Simulation summary

formula & case & functional & result \\
\hline
(La,Ta)-codoped Hf0.5Zr0.5O2 in the non-polar Pbcn phase, with La on 3.12% and Ta on 3.12% of cation sites & cell and ions relaxed to zero stress, single Hf15Zr15LaTaO64 SQS cell & r2SCAN+rVV10 & volume per cation site 36.76 Å³ \\
gaseous NiCl2(NH3)⁻ & doublet, anion of: amminedichloronickel & ωB97X-D3(BJ) & shortest Ni-Cl distance (center to ligand) 2.237 Å; longest Ni-Cl distance (center to ligand) 2.256 Å; Ni-N distance 2.095 Å; Cl-Ni-Cl angle 162 degrees; smallest Cl-Ni-N angle 95 degrees; largest Cl-Ni-N angle 102 degrees \\